Calculated properties

low-density a-InGaZnO₄ model with ρ = 4.75 g·cm⁻³, 10 non-hydroxyl O atoms (those within 4 Å of the defect) at interstitial H (charge -1; as a hydroxyl; nearest metals Ga at 2.4 Å, Zn at 2.5 Å, In at 2.5 Å, Zn at 3.0 Å and In at 3.0 Å)
functional: DFT-r2SCAN
remark: not checked against measurements; a learned potential made the glass; it may ionize in a larger cell; metals trap two of the electrons, and in HSE06 such forms are almost never as stable as charge +1; without the cell's charged background, about 0.2 eV higher per unit of positive charge
site-averaged initial-state O 1s CLBE shift relative to the same sites without the defect: -0.01 eV